Calculated properties

1. SnGe2SiO8 in C2/m, -1% uniaxial strain along [001]: PBE+D3(BJ) hole mass (harmonic mean over directions) 1.465 m_e
2. Sn2HfTiO6 in Fm-3m: PBE hole mass (harmonic mean over directions) 0.384 m_e
3. orthorhombic FeSbI in Pmn2₁: PBEsol (remark: doubtful: the gap is so narrow that the bands may be inverted) hole mass (harmonic mean over directions) 0.667 m_e
4. tetragonal PbTiO3 in P4mm, -1% biaxial strain in the (001) plane: PBEsol (remark: doubtful) hole mass (harmonic mean over directions) 0.477 m_e
5. monoclinic GeSi₂N₄ in Pm, (010) biaxial strain, ε∥ = -2.25%, ε⊥ = 0: GFN1-xTB (tight binding) hole mass (harmonic mean over directions) 1.895 m_e, energy relative to the unstrained cell 16.19 meV/atom, mean in-plane stress, positive in tension -10.19 GPa
6. rhombohedral RbLuO₂ in R-3m: r2SCAN hole mass (harmonic mean over directions) 1.017 m_e
7. tetragonal K₂ZnSiSe₄ in I-4: PBE hole mass (harmonic mean over directions) 0.752 m_e
8. tetragonal Ca₂BiTaO₆ in I4/m, constrained to the Pb₂BiTaO₆ lattice: LDA hole mass (harmonic mean over directions) 0.498 m_e
9. Ba2ScNbO6 in P4/mmm, -3% biaxial strain in the (001) plane: optB88-vdW (remark: doubtful) hole mass (harmonic mean over directions) 1.626 m_e
10. tetragonal Cs₃Na₂Br₅ in I4/mmm: PBE (remark: doubtful) hole mass (harmonic mean over directions) 1.663 m_e
11. rhombohedral InAl₂GaO₆ in R3, (0001) biaxial strain, ε∥ = +3%, ε⊥ = 0: BLYP+D3(BJ) (remark: doubtful) hole mass (harmonic mean over directions) 1.982 m_e
12. tetragonal Sr₃HfTiO₇ in I4mm, (110) plane strained biaxially by -2%: PBEsol hole mass (harmonic mean over directions) 1.404 m_e, energy relative to the unstrained cell 10.60 meV/atom, mean in-plane stress, positive in tension -6.185 GPa
13. rhombohedral Na₂TaNbS₆ in R3: rSCAN hole mass (harmonic mean over directions) 0.961 m_e
14. trigonal GeTiO₄ in P312: r2SCAN (remark: doubtful) hole mass (harmonic mean over directions) 2.540 m_e
15. tetragonal LiAlI₄ (lithium tetraiodoaluminate) in I4₁md: LDA (remark: doubtful) hole mass (harmonic mean over directions) 1.740 m_e
16. orthorhombic Ga₅AlP₆ in C222, (001) plane strained biaxially by -2.4%: PBEsol hole mass (harmonic mean over directions) 0.236 m_e, energy relative to the unstrained cell 10.56 meV/atom, mean in-plane stress, positive in tension -3.593 GPa
17. zinc-blende AlAs in F-43m, +3% shear strain between [001] and [110]: PBE hole mass (harmonic mean over directions) 0.232 m_e, energy relative to the unstrained cell 3.386 meV/atom, shear stress 1.536 GPa
18. LiGaSe2 in Pna21: PBEsol hole mass (harmonic mean over directions) 0.530 m_e
19. tetragonal MgSn₅O₆ in P4mm: r2SCAN+rVV10 hole mass (harmonic mean over directions) 1.235 m_e
20. monoclinic In₂B₃N₃P₂ in Cm: r2SCAN (remark: doubtful) hole mass (harmonic mean over directions) 0.651 m_e
21. orthorhombic Al₃GaSb₂As₂ in Cmm2, (001) plane strained biaxially by +3.6%: LDA (remark: doubtful: the gap is so narrow that the bands may be inverted) hole mass (harmonic mean over directions) 0.104 m_e
22. SnSiO4 in Pc: r2SCAN (remark: doubtful) hole mass (harmonic mean over directions) 4.483 m_e
23. rock-salt strontium sulfide in Fm-3m, under 6 GPa: PBE+D3 hole mass (harmonic mean over directions) 0.480 m_e
24. trigonal In₃AlGa₂P₆ in P31m: PBEsol hole mass (harmonic mean over directions) 0.238 m_e
25. hexagonal Ge₃Si₃N₈ in P-6, (0001) plane strained biaxially by -1%: PBEsol (remark: doubtful) hole mass (harmonic mean over directions) 1.473 m_e
26. Ruddlesden-Popper Sr₂ZrO₄: RPBE hole mass (harmonic mean over directions) 1.554 m_e
27. triclinic Al₂Ga₄P₃As₃ in P1, uniaxially strained by -3% along [010]: r2SCAN hole mass (harmonic mean over directions) 0.230 m_e, energy relative to the unstrained cell 8.052 meV/atom, uniaxial stress, positive in tension -3.978 GPa
28. rhombohedral Ga₃AlO₆ in R3: PBEsol hole mass (harmonic mean over directions) 1.455 m_e
29. rhombohedral Mg₆ZnS₇ in R-3m, (0001) plane strained biaxially by -1.5%: PBE (remark: doubtful) hole mass (harmonic mean over directions) 1.008 m_e
30. tetragonal BaSnTi₂O₆ in P4mm: WC (remark: doubtful) hole mass (harmonic mean over directions) 0.694 m_e
31. trigonal InAl₅Sb₆ in P31m, (10-10) plane strained biaxially by +2.4%: AM05 hole mass (harmonic mean over directions) 0.136 m_e, energy relative to the unstrained cell 11.30 meV/atom, mean in-plane stress, positive in tension 2.411 GPa
32. orthorhombic Na₂SnO₃ (sodium stannate) in Cmcm: r2SCAN (remark: doubtful) hole mass (harmonic mean over directions) 3.006 m_e